First-principles data

| Formula | Case | Functional | Remark | Result |
|---|---|---|---|---|
| Ag substituting for one Ti atom at a depth of 1.3 Å in Al-terminated Al3Ti(110) | optimized geometry has Ag off its nominal site | rev-vdW-DF2 | this method missed its lab check on pure metals | energy to replace one titanium atom with silver using the elemental solids as reservoirs 1.44 eV; seg. energy (ref. like site at depth 4.0 Å, negative favors this site) -0.01 eV |
| substitutional O on the Si site 4.5 Å below the Mo/Si-terminated (110) surface of tetragonal MoSi2 | - | r²SCAN+rVV10 on rescaled rev-vdW-DF2 geometries | the same calculation in rev-vdW-DF2 missed its lab check on pure metals | formation energy of substitutional O on the Si site relative to H2O(g) − H2(g) and Si(s) 3.91 eV |
| Cu(111) with one Cu atom 2.1 Å below the surface replaced by B | - | rev-vdW-DF2 | this method missed its lab check on pure metals | substitution energy of B for Cu (B referenced to gas-phase BH3 minus 3/2 H2, Cu to solid Cu) 0.70 eV; seg. energy (ref. like site at depth 4.1 Å, negative favors this site) -0.03 eV |
| Si-terminated NiSi2(111) surface with one Si atom at 3.0 Å depth replaced by Ti | - | RPBE on rescaled rev-vdW-DF2 geometries | the same calculation in rev-vdW-DF2 missed its lab check on pure metals | energy to replace one silicon atom with titanium using the elemental solids as reservoirs -0.72 eV; seg. energy (ref. like site at depth 4.6 Å, negative favors this site) -0.21 eV |
| Al-terminated (001) surface of θ-CuAl2 with one first-layer Al atom replaced by S | - | RPBE on rescaled rev-vdW-DF2 geometries | the same calculation in rev-vdW-DF2 missed its lab check on pure metals; metastable, as the impurity lies lower away from the site | formation energy of substitutional S on the Al site relative to H2S(g) − H2(g) and Al(s) -0.19 eV; seg. energy (ref. like site at depth 4.7 Å, negative favors this site) -1.20 eV |
| P in place of one Ti atom 2.8 Å below the Si/Ti-terminated C54-TiSi2(131) surface | axes a < b < c, P relaxes off the site | BEEF-vdW on rescaled rev-vdW-DF2 geometries | the same calculation in rev-vdW-DF2 missed its lab check on pure metals; metastable, as a structure with a displaced host atom lies lower | substitution energy of P for Ti (P referenced to gas-phase PH3 minus 3/2 H2, Ti to solid Ti) 3.37 eV; seg. energy (ref. like site at depth 4.6 Å, negative favors this site) -0.24 eV |
| one hydrogen atom incorporated on the scandium sublattice of Al3Sc at 2.6 Å below the Al/Sc-terminated (111) face | H sits at the side of the vacancy, whose formation is included | r²SCAN+rVV10 on rescaled rev-vdW-DF2 geometries | the same calculation in rev-vdW-DF2 missed its lab check on pure metals; metastable, as the impurity lies lower away from the site | substitution energy (H taken from gaseous ½ H2, Sc returned to solid Sc) 2.67 eV; seg. energy (ref. like site at depth 4.9 Å, negative favors this site) -0.44 eV |
| Si-terminated NbSi2(10-12) surface with one Si atom at 4.1 Å depth replaced by Ge | - | BEEF-vdW on rescaled rev-vdW-DF2 geometries | the same calculation in rev-vdW-DF2 missed its lab check on pure metals | energy to replace one silicon atom with germanium using the elemental solids as reservoirs 0.49 eV |
| I substituting for one Si atom at a depth of 0.4 Å in Sc-terminated ScSi(010) | axes c < a < b, I relaxes off the site | rev-vdW-DF2 | this method missed its lab check on pure metals; run without spin, though it may be magnetic | reaction energy for substituting I for Si, consuming HI(g) and yielding ½ H2(g) and Si(s) -1.59 eV; seg. energy (ref. like site at depth 5.4 Å, negative favors this site) -3.50 eV |
| one chlorine atom incorporated on the silicon sublattice of NiSi at 4.9 Å below the Ni/Si-terminated (111) face | axis convention b < a < c | BEEF-vdW on rescaled rev-vdW-DF2 geometries | the same calculation in rev-vdW-DF2 missed its lab check on pure metals | reaction energy for substituting Cl for Si, consuming HCl(g) and yielding ½ H2(g) and Si(s) 3.13 eV |
| single Ru-for-Ti substitution in the uppermost atomic plane of Ti(0001) | - | rev-vdW-DF2 | this method missed its lab check on pure metals; magnetic, but relaxed without spin | energy to replace one titanium atom with ruthenium using the elemental solids as reservoirs -0.87 eV; seg. energy (ref. like site at depth 4.5 Å, negative favors this site) -0.29 eV |
| Al/Ni-terminated NiAl(110) with one Al atom 4.2 Å below the surface replaced by Br | - | rev-vdW-DF2 | this method missed its lab check on pure metals | reaction energy for substituting Br for Al, consuming HBr(g) and yielding ½ H2(g) and Al(s) 4.16 eV |
| Al/Co-terminated CoAl(110) with one Al atom 2.1 Å below the surface replaced by Ru | - | rev-vdW-DF2 | this method missed its lab check on pure metals; magnetic, but relaxed without spin | energy to replace one aluminum atom with ruthenium using the elemental solids as reservoirs 2.20 eV |
| Nb(110) with one Nb atom 4.6 Å below the surface replaced by Zn | - | BEEF-vdW on rescaled rev-vdW-DF2 geometries | the same calculation in rev-vdW-DF2 missed its lab check on pure metals | energy to replace one niobium atom with zinc using the elemental solids as reservoirs 0.07 eV |
| P substituting for one Ir atom at a depth of 0.6 Å in Si-terminated IrSi(011) | off-site relaxation of P, indices for a cell with b < a < c | RPBE on rescaled rev-vdW-DF2 geometries | the same calculation in rev-vdW-DF2 missed its lab check on pure metals | substitution energy of P for Ir (P referenced to gas-phase PH3 minus 3/2 H2, Ir to solid Ir) 1.05 eV |
| Rh(110) with one Rh atom 4.0 Å below the surface replaced by Mo | - | rev-vdW-DF2 | this method missed its lab check on pure metals | energy to replace one rhodium atom with molybdenum using the elemental solids as reservoirs -1.10 eV; seg. energy (ref. like site at depth 5.2 Å, negative favors this site) -0.09 eV |
| B in place of one Ni atom in the top plane of the ferromagnetic Ni(100) surface | - | RPBE on rescaled rev-vdW-DF2 geometries | the same calculation in rev-vdW-DF2 missed its lab check on pure metals | energy to replace one nickel atom with boron, referred to gaseous BH3 less 3/2 H2 and to ferromagnetic solid nickel -1.03 eV; seg. energy (ref. like site at depth 5.2 Å, negative favors this site) -0.96 eV |
| Ir(100) with one Ir atom 3.8 Å below the surface replaced by C | optimized geometry has C off its nominal site | RPBE on rescaled rev-vdW-DF2 geometries | the same calculation in rev-vdW-DF2 missed its lab check on pure metals; the real surface reconstructs, unlike this one | ΔE_sub for C replacing Ir, with μ(C) = E(CH4, gas) − 2 E(H2, gas) and μ(Ir) = E(solid Ir) per atom 4.44 eV |
| one nitrogen atom incorporated on the titanium sublattice of Ti5Si3 at 5.1 Å below the Si/Ti-terminated (0001) face | optimized geometry has N off its nominal site | rev-vdW-DF2 | this method missed its lab check on pure metals | substitution energy of N for Ti (N referenced to gas-phase NH3 minus 3/2 H2, Ti to solid Ti) 0.66 eV |
| B in place of one Pt atom 1.0 Å below the Si-terminated PtSi(011) surface | axes b < a < c | rev-vdW-DF2 | this method missed its lab check on pure metals; a host atom moved far off its site | substitution energy of B for Pt (B referenced to gas-phase BH3 minus 3/2 H2, Pt to solid Pt) 1.29 eV; seg. energy (ref. like site at depth 4.0 Å, negative favors this site) -0.12 eV |
| Sb in place of one Al atom 5.3 Å below the Al-terminated Al3Ta(110) surface | - | RPBE on rescaled rev-vdW-DF2 geometries | the same calculation in rev-vdW-DF2 missed its lab check on pure metals | substitution energy of Sb for Al (Sb referenced to gas-phase SbH3 minus 3/2 H2, Al to solid Al) 0.50 eV |
| Ag_Al defect 5.5 Å beneath the Al-terminated (110) surface of γ-TiAl | indices in the basis of the four-atom cell's lattice vectors | BEEF-vdW on rescaled rev-vdW-DF2 geometries | the same calculation in rev-vdW-DF2 missed its lab check on pure metals | energy to replace one aluminum atom with silver using the elemental solids as reservoirs 1.11 eV |
| aluminum incorporated at one lattice site of the silicon plane that terminates the (112) surface of tetragonal WSi2 | - | RPBE on rescaled rev-vdW-DF2 geometries | the same calculation in rev-vdW-DF2 missed its lab check on pure metals | energy to replace one silicon atom with aluminum using the elemental solids as reservoirs -0.28 eV; seg. energy (ref. like site at depth 4.4 Å, negative favors this site) -0.47 eV |
| Pt in place of one Si atom in the top plane of the Si-terminated TaSi2(10-12) surface | - | r²SCAN+rVV10 on rescaled rev-vdW-DF2 geometries | the same calculation in rev-vdW-DF2 missed its lab check on pure metals | energy to replace one silicon atom with platinum using the elemental solids as reservoirs 0.91 eV; seg. energy (ref. like site at depth 4.2 Å, negative favors this site) -0.12 eV |